Calculated properties

When ditantalum silicide (I4/mcm) (+3% equibiaxial strain in (001), other strain components zero) is calculated with PET-OMAD-S (machine-learned potential), the frequency of the lowest Γ-point optical mode (negative values denote imaginary frequencies) is 87.22 1/cm.

We ran PET-OMat-S (machine-learned potential) on CuHfSi2 (P4/nmm) and found that its frequency of the lowest Γ-point optical mode (negative values denote imaginary frequencies) is 98.03 1/cm.

When Li4Cs2Br5Cl (I-42m) (at 1.5 gigapascals) is calculated with HSE06, the frequency of the lowest Γ-point optical mode (negative values denote imaginary frequencies) is 51.51 1/cm.

When WTi (Fd-3m) (constrained to the VW lattice) is calculated with r2SCAN, the frequency of the lowest Γ-point optical mode (negative values denote imaginary frequencies) is 178.1 1/cm.